Calculated properties

Task: estimate the r²SCAN+rVV10 result for a bilayer of MoSSe (Se-Mo-S from the bottom) on MoSSe (S-Mo-Se from the bottom) with its upper layer shifted 1/6 of the cell's long diagonal from AbA AbA stacking (under a vertical pressure of 1 GPa, sites lettered from the bottom, anions in capitals, AbA BcB is at 1/3) (remark: not checked against measurements).
Answer: energy (enthalpy) relative to AbA BcB stacking 57.92 meV per unit cell, interlayer spacing between the facing atomic planes 3.496 Å and electrostatic potential step (vacuum above minus below) -8.2 mV